Simulation summary

According to rev-vdW-DF2, the reaction TiH(N(CH3)2)2Cl* + H* → Ti(N(CH3)2)2Cl* + H2* on Al-terminated γ-TiAl(110) (remark: this method puts whole depositions too far uphill) has a reaction energy relative to isolated adsorbed species, without coadsorbate interactions of 1.00 eV.

According to HSE06-D3(BJ)//r2SCAN+rVV10 with a ωB97M-V cluster correction, the reaction H2(g) + Br* → H* + HBr(g) (exchange with a surface group; the two bonds swap partners) at a surface Ge atom on bromine-passivated germanium (111) surface (surface cell area 1.25 nm²) (remark: not checked against measurements) has a reaction energy ΔE, separated reactants → separated products of 0.69 eV, a ΔE_rxn from the separated reactants to the adsorbed products, prior to desorption of 0.42 eV and a ΔE_des of the gaseous product of 0.27 eV.

According to r2SCAN+rVV10, the reaction C4H12NSi* + H2 → C4H13NSi + H* at a full inhibitor layer of bis(dimethylamino)dimethylsilane (bound by SiMe2(NMe2)2 → SiC4H12N* + C2H6N*; 1.1 per nm²) on bare TiN(100) (1.78 nm² cell) (remark: this method missed its lab check on layers' densities and losses; other bonds change too) has an overall reaction energy, separated reactants to separated products of 2.09 eV.

At the rev-vdW-DF2//r2SCAN+rVV10 level, the reaction O-H* + WF6 → O-WF5* + HF on disordered RuO2 layer on Ru(0001), with 3.8 OH per nm² (a model of ruthenium's native oxide) (1.57 nm² cell) (remark: not checked against measurements; its electronic state is in doubt; one patch of a glass that a learned potential made; other bonds change too) shows a reaction energy to the adsorbed products, relative to the separated reactants of -0.09 eV, an overall reaction energy, separated reactants to separated products of -0.09 eV and a gaseous product desorption energy of 0.00 eV.